First-principles data

Within transition-state theory on ωB97M-V//PBE0-D3(BJ), the gas-phase reaction Al(NEt2)3 + NH3 → Al(NH2)(NEt2)2 + HNEt2 (remark: not checked against measurements; the saddle lies below the separated products; the reactants first form a complex; the barrier from the reactants' complex may be much higher) is found to have a log10 of the rate per molecule in s⁻¹ at a co-reactant partial pressure of 100 Pa and 200 °C of 4.4, a log10 of the rate per molecule in s⁻¹ at a co-reactant partial pressure of 100 Pa and 300 °C of 3.9 and a log10 of the rate per molecule in s⁻¹ at a co-reactant partial pressure of 100 Pa and 400 °C of 3.6.
the gas-phase reaction Si3H8 + H2O → SiH2(SiH3)(OH) + SiH4 was studied in transition-state theory on CCSD(T)//PBE0-D3(BJ) (remark: not checked against measurements; the barrier from the reactants' complex may be much higher), where its log10 of the rate per molecule in s⁻¹ at a co-reactant partial pressure of 100 Pa and 200 °C equals -16.4, its log10 of the rate per molecule in s⁻¹ at a co-reactant partial pressure of 100 Pa and 300 °C equals -13.0 and its log10 of the rate per molecule in s⁻¹ at a co-reactant partial pressure of 100 Pa and 400 °C equals -10.6.
the gas-phase reaction Ru(MeCp)(dmpd) + H2 → Ru(MeCp)H + Hdmpd (dmpd: 2,4-dimethylpentadienyl) was studied in transition-state theory on CCSD(T)//PBE0-D3(BJ) (remark: not checked against measurements; the saddle lies below the separated products; oxidative addition wasn't searched), where its log10 of the rate per molecule in s⁻¹ at a co-reactant partial pressure of 100 Pa and 200 °C equals -20.0, its log10 of the rate per molecule in s⁻¹ at a co-reactant partial pressure of 100 Pa and 300 °C equals -14.4 and its log10 of the rate per molecule in s⁻¹ at a co-reactant partial pressure of 100 Pa and 400 °C equals -11.7.
the gas-phase reaction Sc(OMe)3 + H2O → Sc(OH)(OMe)2 + MeOH was studied in transition-state theory on ωB97M(2)//PBE0-D3(BJ) (remark: not checked against measurements; the saddle lies below the separated products; the reactants first form a complex; the barrier from the reactants' complex may be much higher), where its log10 of the rate per molecule in s⁻¹ at a co-reactant partial pressure of 100 Pa and 200 °C equals 6.9 and its log10 of the rate per molecule in s⁻¹ at a co-reactant partial pressure of 100 Pa and 400 °C equals 6.9.
the gas-phase reaction Ge(hmds)2 + NH3 → Ge(NH2)(hmds) + SiMe3(NHSiMe3) (hmds: bis(trimethylsilyl)amido) was studied in transition-state theory on r2SCAN-D4//PBE0-D3(BJ) (remark: not checked against measurements; the barrier from the reactants' complex may be much higher), where its log10 of the rate per molecule in s⁻¹ at a co-reactant partial pressure of 100 Pa and 200 °C equals -0.2, its log10 of the rate per molecule in s⁻¹ at a co-reactant partial pressure of 100 Pa and 300 °C equals 0.1 and its log10 of the rate per molecule in s⁻¹ at a co-reactant partial pressure of 100 Pa and 400 °C equals 0.4.
the gas-phase reaction GaMe2(OiPr) + NH3 → GaMe(NH2)(OiPr) + CH4 was studied in transition-state theory on PBE0-D3(BJ) (remark: not checked against measurements; the barrier from the reactants' complex may be much higher), where its log10 of the rate per molecule in s⁻¹ at a co-reactant partial pressure of 100 Pa and 200 °C equals -6.8, its log10 of the rate per molecule in s⁻¹ at a co-reactant partial pressure of 100 Pa and 300 °C equals -5.2 and its log10 of the rate per molecule in s⁻¹ at a co-reactant partial pressure of 100 Pa and 400 °C equals -4.1.
Within transition-state theory on PBE0-D3(BJ), the gas-phase reaction ZrCp2Me2 + H2O → ZrCpMe2(OH) + CpH (remark: not checked against measurements; the barrier from the reactants' complex may be much higher) is found to have a log10 of the rate per molecule in s⁻¹ at a co-reactant partial pressure of 100 Pa and 200 °C of -7.5, a log10 of the rate per molecule in s⁻¹ at a co-reactant partial pressure of 100 Pa and 300 °C of -5.7 and a log10 of the rate per molecule in s⁻¹ at a co-reactant partial pressure of 100 Pa and 400 °C of -4.4.
the gas-phase reaction NiCl2 + H2 → NiHCl + HCl was studied in transition-state theory on ωB97M(2)//ωB97M-V (remark: not checked against measurements; the saddle lies below the separated products; the program warned about an electronic state; oxidative addition wasn't searched), where its log10 of the rate per molecule in s⁻¹ at a co-reactant partial pressure of 100 Pa and 200 °C equals -7.2, its log10 of the rate per molecule in s⁻¹ at a co-reactant partial pressure of 100 Pa and 300 °C equals -4.9 and its log10 of the rate per molecule in s⁻¹ at a co-reactant partial pressure of 100 Pa and 400 °C equals -3.4.
the gas-phase reaction TiCl4 + HF → TiFCl3 + HCl was studied in transition-state theory on ωB97M(2)//PBE0-D3(BJ) (remark: not checked against measurements; the barrier from the reactants' complex may be much higher), where its log10 of the rate per molecule in s⁻¹ at a co-reactant partial pressure of 100 Pa and 200 °C equals -0.8, its log10 of the rate per molecule in s⁻¹ at a co-reactant partial pressure of 100 Pa and 300 °C equals -0.1 and its log10 of the rate per molecule in s⁻¹ at a co-reactant partial pressure of 100 Pa and 400 °C equals 0.5.
Within transition-state theory on CCSD(T)//PBE0-D3(BJ), the gas-phase reaction CoI2 + SiH4 → CoHI + SiH3I (remark: not checked against measurements; the saddle lies below the separated products; spin-orbit coupling is treated only roughly; oxidative addition wasn't searched) is found to have a log10 of the rate per molecule in s⁻¹ at a co-reactant partial pressure of 100 Pa and 200 °C of -4.9, a log10 of the rate per molecule in s⁻¹ at a co-reactant partial pressure of 100 Pa and 300 °C of -3.3 and a log10 of the rate per molecule in s⁻¹ at a co-reactant partial pressure of 100 Pa and 400 °C of -2.2.
Within transition-state theory on r2SCAN-D4//PBE0-D3(BJ), the gas-phase reaction RuCp(allyl)(CO) + NH3 → Ru(allyl)(NH2)(CO) + CpH (remark: not checked against measurements; the saddle lies below the separated products; the barrier from the reactants' complex may be much higher) is found to have a log10 of the rate per molecule in s⁻¹ at a co-reactant partial pressure of 100 Pa and 200 °C of -13.6, a log10 of the rate per molecule in s⁻¹ at a co-reactant partial pressure of 100 Pa and 300 °C of -10.8 and a log10 of the rate per molecule in s⁻¹ at a co-reactant partial pressure of 100 Pa and 400 °C of -8.8.
the gas-phase reaction Hf(MeCp)2Me(OMe) + NH3 → Hf(MeCp)2Me(NH2) + MeOH was studied in transition-state theory on CCSD(T)//ωB97M-V (remark: not checked against measurements; the barrier from the reactants' complex may be much higher), where its log10 of the rate per molecule in s⁻¹ at a co-reactant partial pressure of 100 Pa and 200 °C equals -7.6, its log10 of the rate per molecule in s⁻¹ at a co-reactant partial pressure of 100 Pa and 300 °C equals -6.0 and its log10 of the rate per molecule in s⁻¹ at a co-reactant partial pressure of 100 Pa and 400 °C equals -4.9.
Within transition-state theory on CCSD(T)//PBE0-D3(BJ), the gas-phase reaction Ga(OMe)3 + NH3 → Ga(NH2)(OMe)2 + MeOH (remark: not checked against measurements; the saddle lies below the separated products; the reactants first form a complex; the barrier from the reactants' complex may be much higher) is found to have a log10 of the rate per molecule in s⁻¹ at a co-reactant partial pressure of 100 Pa and 200 °C of 4.6, a log10 of the rate per molecule in s⁻¹ at a co-reactant partial pressure of 100 Pa and 300 °C of 4.2 and a log10 of the rate per molecule in s⁻¹ at a co-reactant partial pressure of 100 Pa and 400 °C of 4.0.
Within transition-state theory on PBE0-D3(BJ), the gas-phase reaction SiH3Cl + NH3 → SiH3(NH2) + HCl (remark: not checked against measurements; the barrier from the reactants' complex may be much higher) is found to have a log10 of the rate per molecule in s⁻¹ at a co-reactant partial pressure of 100 Pa and 200 °C of -2.8, a log10 of the rate per molecule in s⁻¹ at a co-reactant partial pressure of 100 Pa and 300 °C of -1.8 and a log10 of the rate per molecule in s⁻¹ at a co-reactant partial pressure of 100 Pa and 400 °C of -1.1.
the gas-phase reaction Si(NMe2)4 + NH3 → Si(NH2)(NMe2)3 + HNMe2 was studied in transition-state theory on CCSD(T)//PBE0-D3(BJ) (remark: not checked against measurements; the barrier from the reactants' complex may be much higher), where its log10 of the rate per molecule in s⁻¹ at a co-reactant partial pressure of 100 Pa and 200 °C equals -15.3, its log10 of the rate per molecule in s⁻¹ at a co-reactant partial pressure of 100 Pa and 300 °C equals -12.3 and its log10 of the rate per molecule in s⁻¹ at a co-reactant partial pressure of 100 Pa and 400 °C equals -10.1.
Within transition-state theory on PBE0-D3(BJ), the gas-phase reaction Ga(OtBu)3 + H2O → Ga(OH)(OtBu)2 + tBuOH (remark: not checked against measurements; the saddle lies below the separated products; the reactants first form a complex; the barrier from the reactants' complex may be much higher) is found to have a log10 of the rate per molecule in s⁻¹ at a co-reactant partial pressure of 100 Pa and 200 °C of 6.5, a log10 of the rate per molecule in s⁻¹ at a co-reactant partial pressure of 100 Pa and 300 °C of 5.8 and a log10 of the rate per molecule in s⁻¹ at a co-reactant partial pressure of 100 Pa and 400 °C of 5.3.
the gas-phase reaction AlMe2Cl + H2O → AlMeCl(OH) + CH4 was studied in transition-state theory on CCSD(T)//PBE0-D3(BJ) (remark: not checked against measurements; the reactants first form a complex; the barrier from the reactants' complex may be much higher), where its log10 of the rate per molecule in s⁻¹ at a co-reactant partial pressure of 100 Pa and 200 °C equals 2.9, its log10 of the rate per molecule in s⁻¹ at a co-reactant partial pressure of 100 Pa and 300 °C equals 2.8 and its log10 of the rate per molecule in s⁻¹ at a co-reactant partial pressure of 100 Pa and 400 °C equals 2.8.
Within transition-state theory on ωB97M-V//PBE0-D3(BJ), the gas-phase reaction Rh(MeCp)(CO)2 + NH3 → Rh(NH2)(CO)2 + MeCpH (remark: not checked against measurements; the saddle lies below the separated products; the barrier from the reactants' complex may be much higher) is found to have a log10 of the rate per molecule in s⁻¹ at a co-reactant partial pressure of 100 Pa and 200 °C of -12.3, a log10 of the rate per molecule in s⁻¹ at a co-reactant partial pressure of 100 Pa and 300 °C of -9.7 and a log10 of the rate per molecule in s⁻¹ at a co-reactant partial pressure of 100 Pa and 400 °C of -7.9.
the gas-phase reaction SbF3 + NH3 → SbF2(NH2) + HF was studied in transition-state theory on ωB97M-V//PBE0-D3(BJ) (remark: not checked against measurements; the saddle lies below the separated products; the barrier from the reactants' complex may be much higher), where its log10 of the rate per molecule in s⁻¹ at a co-reactant partial pressure of 100 Pa and 200 °C equals -0.9, its log10 of the rate per molecule in s⁻¹ at a co-reactant partial pressure of 100 Pa and 300 °C equals -0.3 and its log10 of the rate per molecule in s⁻¹ at a co-reactant partial pressure of 100 Pa and 400 °C equals 0.2.
Within transition-state theory on ωB97M-V//PBE0-D3(BJ), the gas-phase reaction Sr(iPr-amd)2 + H2O → Sr(OH)(iPr-amd) + HiPr-amd (iPr-amd: N,N'-diisopropylacetamidinato) (remark: not checked against measurements; the saddle lies below the separated products; the reactants first form a complex; the barrier from the reactants' complex may be much higher) is found to have a log10 of the rate per molecule in s⁻¹ at a co-reactant partial pressure of 100 Pa and 200 °C of 5.8 and a log10 of the rate per molecule in s⁻¹ at a co-reactant partial pressure of 100 Pa and 300 °C of 6.5.
the gas-phase reaction GeCl4 + NH3 → GeCl3(NH2) + HCl was studied in transition-state theory on PBE0-D3(BJ) (remark: not checked against measurements; the barrier from the reactants' complex may be much higher), where its log10 of the rate per molecule in s⁻¹ at a co-reactant partial pressure of 100 Pa and 200 °C equals -3.9, its log10 of the rate per molecule in s⁻¹ at a co-reactant partial pressure of 100 Pa and 300 °C equals -2.8 and its log10 of the rate per molecule in s⁻¹ at a co-reactant partial pressure of 100 Pa and 400 °C equals -1.9.
the gas-phase reaction In(OiPr)3 + H2O → In(OH)(OiPr)2 + iPrOH was studied in transition-state theory on CCSD(T)//PBE0-D3(BJ) (remark: not checked against measurements; the saddle lies below the separated products; the reactants first form a complex; the barrier from the reactants' complex may be much higher), where its log10 of the rate per molecule in s⁻¹ at a co-reactant partial pressure of 100 Pa and 300 °C equals 6.7 and its log10 of the rate per molecule in s⁻¹ at a co-reactant partial pressure of 100 Pa and 400 °C equals 6.1.
the gas-phase reaction MoEt6 + H2O → MoEt5(OH) + C2H6 was studied in transition-state theory on PBE0-D3(BJ) (remark: not checked against measurements; the barrier from the reactants' complex may be much higher), where its log10 of the rate per molecule in s⁻¹ at a co-reactant partial pressure of 100 Pa and 200 °C equals -5.4, its log10 of the rate per molecule in s⁻¹ at a co-reactant partial pressure of 100 Pa and 300 °C equals -4.0 and its log10 of the rate per molecule in s⁻¹ at a co-reactant partial pressure of 100 Pa and 400 °C equals -3.1.
the gas-phase reaction Pt(MeCp)Me3 + H2 → Pt(MeCp)HMe2 + CH4 was studied in transition-state theory on r2SCAN-D4//PBE0-D3(BJ) (remark: not checked against measurements; oxidative addition wasn't searched), where its log10 of the rate per molecule in s⁻¹ at a co-reactant partial pressure of 100 Pa and 200 °C equals -12.9, its log10 of the rate per molecule in s⁻¹ at a co-reactant partial pressure of 100 Pa and 300 °C equals -10.0 and its log10 of the rate per molecule in s⁻¹ at a co-reactant partial pressure of 100 Pa and 400 °C equals -7.9.
Within transition-state theory on ωB97M(2)//PBE0-D3(BJ), the gas-phase reaction Si2H6 + HF → SiH2(SiH3)F + H2 (remark: not checked against measurements; the barrier from the reactants' complex may be much higher) is found to have a log10 of the rate per molecule in s⁻¹ at a co-reactant partial pressure of 100 Pa and 200 °C of -11.2, a log10 of the rate per molecule in s⁻¹ at a co-reactant partial pressure of 100 Pa and 300 °C of -8.5 and a log10 of the rate per molecule in s⁻¹ at a co-reactant partial pressure of 100 Pa and 400 °C of -6.7.
Within transition-state theory on CCSD(T)//PBE0-D3(BJ), the gas-phase reaction Al(OMe)3 + NH3 → Al(NH2)(OMe)2 + MeOH (remark: not checked against measurements; the saddle lies below the separated products; the reactants first form a complex; the barrier from the reactants' complex may be much higher) is found to have a log10 of the rate per molecule in s⁻¹ at a co-reactant partial pressure of 100 Pa and 200 °C of 3.6, a log10 of the rate per molecule in s⁻¹ at a co-reactant partial pressure of 100 Pa and 300 °C of 4.4 and a log10 of the rate per molecule in s⁻¹ at a co-reactant partial pressure of 100 Pa and 400 °C of 4.8.
Within transition-state theory on ωB97M-V//PBE0-D3(BJ), the gas-phase reaction PH2(tBu) + HF → PH2F + isobutane (remark: not checked against measurements; the barrier from the reactants' complex may be much higher) is found to have a log10 of the rate per molecule in s⁻¹ at a co-reactant partial pressure of 100 Pa and 200 °C of -25.7, a log10 of the rate per molecule in s⁻¹ at a co-reactant partial pressure of 100 Pa and 300 °C of -20.7 and a log10 of the rate per molecule in s⁻¹ at a co-reactant partial pressure of 100 Pa and 400 °C of -17.2.
the gas-phase reaction SiH3(NiPr2) + H2O → SiH3(OH) + HNiPr2 was studied in transition-state theory on PBE0-D3(BJ) (remark: not checked against measurements; the barrier from the reactants' complex may be much higher), where its log10 of the rate per molecule in s⁻¹ at a co-reactant partial pressure of 100 Pa and 200 °C equals -5.7, its log10 of the rate per molecule in s⁻¹ at a co-reactant partial pressure of 100 Pa and 300 °C equals -4.5 and its log10 of the rate per molecule in s⁻¹ at a co-reactant partial pressure of 100 Pa and 400 °C equals -3.5.
the gas-phase reaction Ir(thd)(CO)2 + H2 → IrH(CO)2 + Hthd (thd: 2,2,6,6-tetramethyl-3,5-heptanedionato) was studied in transition-state theory on r2SCAN-D4//PBE0-D3(BJ) (remark: not checked against measurements; the saddle lies below the separated products; oxidative addition wasn't searched), where its log10 of the rate per molecule in s⁻¹ at a co-reactant partial pressure of 100 Pa and 200 °C equals -9.8, its log10 of the rate per molecule in s⁻¹ at a co-reactant partial pressure of 100 Pa and 300 °C equals -7.3 and its log10 of the rate per molecule in s⁻¹ at a co-reactant partial pressure of 100 Pa and 400 °C equals -5.5.
Within transition-state theory on ωB97M(2)//PBE0-D3(BJ), the gas-phase reaction Co(EtCp)2 + H2O → Co(EtCp)(OH) + EtCpH (remark: not checked against measurements; the saddle lies below the separated products; far from the other functionals; a ground state's spin is unsure; the products need a change of spin; the barrier from the reactants' complex may be much higher) is found to have a log10 of the rate per molecule in s⁻¹ at a co-reactant partial pressure of 100 Pa and 200 °C of -15.4, a log10 of the rate per molecule in s⁻¹ at a co-reactant partial pressure of 100 Pa and 300 °C of -12.2 and a log10 of the rate per molecule in s⁻¹ at a co-reactant partial pressure of 100 Pa and 400 °C of -10.1.
the gas-phase reaction AlH3(NMe3) + H2O → AlH2(OH)(NMe3) + H2 was studied in transition-state theory on ωB97M(2)//PBE0-D3(BJ) (remark: not checked against measurements; the barrier from the reactants' complex may be much higher), where its log10 of the rate per molecule in s⁻¹ at a co-reactant partial pressure of 100 Pa and 200 °C equals -1.2, its log10 of the rate per molecule in s⁻¹ at a co-reactant partial pressure of 100 Pa and 300 °C equals -0.5 and its log10 of the rate per molecule in s⁻¹ at a co-reactant partial pressure of 100 Pa and 400 °C equals 0.0.
Within transition-state theory on CCSD(T)//PBE0-D3(BJ), the gas-phase reaction WF6 + NH3 → WF5(NH2) + HF (remark: not checked against measurements; the barrier from the reactants' complex may be much higher) is found to have a log10 of the rate per molecule in s⁻¹ at a co-reactant partial pressure of 100 Pa and 200 °C of -8.1, a log10 of the rate per molecule in s⁻¹ at a co-reactant partial pressure of 100 Pa and 300 °C of -6.2 and a log10 of the rate per molecule in s⁻¹ at a co-reactant partial pressure of 100 Pa and 400 °C of -4.8.